First-principles data

CaGa$_{4}$Ru$_{4}$Sr$_{7}$ (space group R3m) / SOGGA11 (remark: doubtful: it includes the strain energy of another functional's geometry) / ΔH$_{mix}$ relative to Sr$_{2}$RuGa (R3m) and Ca$_{2}$RuGa (R3m): -0.375 meV per atom